rev-vdW-DF2 run on B20 CrGe, +1.5% uniaxial strain along [111] finished: density of electronic states g(E) within roughly 0.2 eV on either side of the Fermi level = 1.003 states/eV per atom, spin polarisation near the Fermi level = 27.94 %, maximum site-projected spin moment = 0.826 μB
DFT-PBEsol run on monoclinic CrTi₂Te₄ in C2/m, spins up-up-down finished: magnetic moment = 0.1 μB/atom
PET-OMat-S (machine-learned potential) run on orthorhombic CaPb₂Te₂Se in Immm finished: min. optical phonon freq. at Γ (imag. as negative) = 37.88 cm^-1
DFT-HSE06 run on monoclinic KC₂N₂I in C2/m, +1% uniaxial strain along [010] finished: average volume per atom = 27 Å³/atom
BEEF-vdW run on Sr2AuZn in P21/m, +1.5% biaxial strain in the (001) plane, other dimensions held finished: calculated bandgap = 0.0 eV
DFT-r2SCAN run on monoclinic Cd₆S₂Se₃Te in Cm finished: hole conductivity effective mass (directional harmonic mean) = 0.316 m₀
EAM (force field) run on L12 Ni₃Fe finished: longitudinal sound velocity vl (polycrystalline) = 7.399 km/s, polycrystalline transverse sound velocity = 4.118 km/s, ΘD (elastic) = 626.2 K [measured: Ni3Fe (phase not stated): Debye temperature 400 K (calorimetric, approximate value, specific heat)]
PET-MAD-S 1.6 (machine-learned potential) run on triclinic CuAgCdGeSe₂Te₂ in P1 (remark: without LO-TO splitting) finished: highest-frequency Γ mode without LO–TO splitting = 238 cm^-1
WC run on hexagonal Fe₂Mo in P6₃/mmc, +1.5% biaxial strain in the (11-20) plane (remark: doubtful) finished: density of electronic states g(E) within roughly 0.4 eV on either side of the Fermi level = 1.164 states/eV per atom, spin polarisation near the Fermi level = 11.27 %, maximum site-projected spin moment = 1.164 μB
DFT-r2SCAN run on Ir3Fe3Pd in Cmcm finished: average volume per atom = 14 Å³/atom
DFT-PBEsol run on URuGa5 in P4/mmm, +2.4% uniaxial strain along [001], other dimensions held finished: magnetic moment = 0.0 μB/atom
GFN1-xTB (tight binding) run on orthorhombic Pb₃SnSe₄ in Cmmm finished: arithmetic mean of the Voigt and Reuss shear moduli = 48.64 GPa, VRH Young's modulus = 125.4 GPa, Poisson's ratio (Voigt–Reuss–Hill average) = 0.289, longitudinal sound velocity vl (polycrystalline) = 4.319 km/s, polycrystalline transverse sound velocity = 2.353 km/s, ΘD (elastic) = 267.4 K
DFT-r2SCAN run on C22H24S2 in P-1 (remark: doubtful) finished: hole conductivity effective mass (directional harmonic mean) = 4.182 m₀
rev-vdW-DF2 run on HfSTe in P2/m finished: average volume per atom = 26 Å³/atom
DFT-HSE06 run on orthorhombic TaCoGa₂ in Cmcm finished: ΘD (elastic) = 356.2 K
DFT-HSE06 run on tetragonal ordered Cd₀.₅Hg₀.₅SiP₂ in I4̄ finished: electron effective mass = 0.40 m₀
r²SCAN+SOC run on tetragonal Zr₂RuGe₂ in P4/mbm finished: average volume per atom = 17 Å³/atom
DFT-r2SCAN run on trigonal Ni₄Cu₅Sn₃ in P3m1, +1% biaxial strain in the (11-20) plane finished: relative change in the (112̄0) interplanar spacing = -0.961 %
r²SCAN+SOC run on cubic IrSi in Pm3̄m, on the lattice of CoSi finished: density of electronic states g(E) within roughly 0.2 eV on either side of the Fermi level = 0.890 states/eV per atom
DFT-r2SCAN run on epsilon1-Cu₃Ge, -2% uniaxial strain along [100] finished: maximum distance from Cu to its first-shell neighbors = 2.687 angstrom, mean transverse normal strain = 0.711 %
BEEF-vdW run on orthorhombic Fe₅Co₆In in Immm, +0.8% biaxial strain in the (001) plane finished: density of electronic states g(E) within roughly 0.4 eV on either side of the Fermi level = 0.779 states/eV per atom, spin polarisation near the Fermi level = -59.02 %, maximum site-projected spin moment = 2.793 μB
DFT-PBEsol run on trigonal B₂PAs in P3m1, -2.4% biaxial strain in the (0001) plane finished: min. optical phonon freq. at Γ (imag. as negative) = 170.7 cm^-1, ε∞ (isotropic average) = 9.503, long-wavelength index of refraction (isotropic average) = 3.083, refractive index difference ne − no = 0.161
DFT-PBEsol run on orthorhombic Li₅NCl₂ in Immm finished: E_f = -1.2 eV per atom
PET-OMat-S (machine-learned potential) run on orthorhombic Ru₆Ga₅P in Immm finished: average volume per atom = 14 Å³/atom
DFT-PBEsol run on tetragonal NiRh₃Co₄ in P4mm finished: magnetic moment = 0.9 μB/atom
DFT-HSE06 run on hexagonal ordered Mg₀.₈₇₅Zn₀.₁₂₅ in P6̄m2, +1% uniaxial strain along [1-100] finished: average volume per atom = 22 Å³/atom
DFT-r2SCAN run on KNbO3 in P4mm, -2% biaxial strain in the (110) plane finished: energy difference ΔE with respect to the unstrained lattice = 9.133 meV/atom, mean in-plane normal stress in the tension-positive convention = -5.553 GPa
DFT-PBEsol run on Zr2CrWTa4C8 in P-1, -1.5% biaxial strain in the (001) plane finished: density of electronic states g(E) within roughly 0.4 eV on either side of the Fermi level = 0.342 states/eV per atom, spin polarisation near the Fermi level = -0.28 %, maximum site-projected spin moment = 1.614 μB, energy difference ΔE with respect to the unstrained lattice = 10.31 meV/atom, mean in-plane normal stress in the tension-positive convention = -10.23 GPa
HSE06+D3 run on alpha-O in C2/m finished: a = 6.044 angstrom, b lattice parameter = 3.435 angstrom, length of lattice vector c = 4.319 angstrom, D_calc = 1.407 g/cm3, average nearest-neighbour interatomic distance = 1.209 angstrom, β (conventional cell) = 122.6 deg [measured: density 1.53 g/cm³ (α, crystallographic)]
DFT-PBEsol run on LaFeSi in P4/nmm, +3% biaxial strain in the (100) plane finished: average volume per atom = 20 Å³/atom
DFT-PBEsol run on monoclinic Fr₃CuAg₂Bi₂ in C2/m (remark: doubtful) finished: ε∞ (isotropic average) = 9.026, long-wavelength index of refraction (isotropic average) = 3.004
DFT-r2SCAN run on cubic RhCo₃P in Pm3̄m finished: E_f = 0.5 eV per atom